First-principles data

Task: estimate the EAM (force field) result for AgPd7 in C2/m.
Answer: mixing energy relative to Ag and Pd in the P63/mmc structure 25.92 meV/atom

Task: estimate the AM05 result for Ag5Pd3 in C2/m (remark: doubtful: it includes the strain energy of another functional's geometry).
Answer: mixing energy relative to Ag and Pd in the P63/mmc structure -61.15 meV/atom

Q: What does PET-MAD-S 1.6 (machine-learned potential) give for Ag3Pd5 in Imm2?
A: The mixing energy relative to Ag and Pd in the P63/mmc structure is -35.04 meV/atom.